Simulation summary

PET-OMat-S (machine-learned potential) run on AuPt2Fe (space group R-3m) (remark: without LO-TO splitting) finished: top zone-centre optical mode = 268 cm⁻¹
MACE-MPA-0 (machine-learned potential) run on InBi2SbTe6 (space group Imm2) (remark: without LO-TO splitting) finished: top zone-centre optical mode = 109 cm⁻¹
PBEsol run on Ru4TiGe3 (space group I4/mmm) (remark: without LO-TO splitting) finished: top zone-centre optical mode = 313 cm⁻¹
PBEsol run on Ga3PdCa3Ge2 (space group P-62m) (remark: without LO-TO splitting) finished: top zone-centre optical mode = 245 cm⁻¹
PBEsol run on Bi2InPd6 (space group P-62m) (remark: without LO-TO splitting) finished: top zone-centre optical mode = 192 cm⁻¹
PET-MAD-S 1.6 (machine-learned potential) run on MgSr8Ba2 (space group C2/m) (remark: without LO-TO splitting) finished: top zone-centre optical mode = 106 cm⁻¹
SevenNet-l3i5 (machine-learned potential) run on NaRuBi2O6 (space group P21/c) (remark: not the ground state; without LO-TO splitting) finished: top zone-centre optical mode = 554 cm⁻¹
PET-MAD-S 1.6 (machine-learned potential) run on InBP2 (space group R3m) (remark: without LO-TO splitting) finished: top zone-centre optical mode = 753 cm⁻¹
PET-OMat-S (machine-learned potential) run on NiPt2Cs2Se4 (space group Fmmm) (remark: without LO-TO splitting) finished: top zone-centre optical mode = 277 cm⁻¹
PET-OMat-S (machine-learned potential) run on YGeS (space group I4/mmm) (remark: without LO-TO splitting) finished: top zone-centre optical mode = 268 cm⁻¹
PBEsol run on CoSc2As (space group Amm2) (remark: without LO-TO splitting) finished: top zone-centre optical mode = 268 cm⁻¹
r2SCAN run on PdCo3Fe4 (space group I4/mmm) (remark: doubtful: it relaxed to a cell whose proportions differ from the given one's by over 8%; without LO-TO splitting) finished: top zone-centre optical mode = 283 cm⁻¹
EAM (force field) run on Mo4WTa5 (space group P4/mmm) (remark: without LO-TO splitting) finished: top zone-centre optical mode = 219 cm⁻¹
SevenNet-0 (machine-learned potential) run on Zr2ScN3 (space group P-3m1) (remark: without LO-TO splitting) finished: top zone-centre optical mode = 569 cm⁻¹
PET-OMAD-S+D3(BJ) (machine-learned potential) run on ScBiTe3 (space group R3m) (remark: without LO-TO splitting) finished: top zone-centre optical mode = 247 cm⁻¹
PBEsol run on InAu2Sb (space group P-6m2) (remark: without LO-TO splitting) finished: top zone-centre optical mode = 163 cm⁻¹